DFT results

- Ag2CsKTe2 [P-3m1, no. 164]: PET-OMAD-S (machine-learned potential) stiffness matrix element C44 11.43 GPa, isotropic Poisson ratio (VRH) 0.251, aggregate compressional wave velocity VP 2.889 km s⁻¹, vt (polycrystal) 1.666 km s⁻¹, elastic-constant Debye temperature TD 171.0 K
- ordered Ca0.5Sr2.5As2 [P-3m1, no. 164]: HSE06 (remark: doubtful) me* 0.49 m_0